r²SCAN+rVV10 predicts that K2SrTe4Th in P2/m, No. 10 has a mean Bader charge (K) of 0.80 e, a mean Bader charge (Sr) of 1.47 e, a mean Bader charge (Th) of 2.09 e and a mean Bader charge (Te) of -1.29 e. DFT-r2SCAN predicts that Ge4Hf3Zr2 in P21/c, No. 14 has a mean Bader charge (Hf) of 1.26 e, a mean Bader charge (Zr) of 1.37 e and a mean Bader charge (Ge) of -1.63 e. DFT-r2SCAN predicts that ScTiIn2 in P4/mmm has a mean Bader charge (Sc) of 1.32 e, a mean Bader charge (Ti) of 0.78 e and a mean Bader charge (In) of -1.05 e. DFT-r2SCAN gives CuSc5Se4 in I4/m, No. 87 a mean Bader charge (Cu) of -1.97 e, a mean Bader charge (Sc) of 1.58 e and a mean Bader charge (Se) of -1.48 e.